DFT results

KNa2BN2 in I4/mmm; r2SCAN meta-GGA; electronic contribution to the dielectric constant: 3.01; lowest optic-mode frequency ω_opt,min: 90 1/cm; highest zone-centre phonon wavenumber with the longitudinal-optical (LO) correction: 1766 1/cm; 1/ε∞ − 1/ε_0: 0.220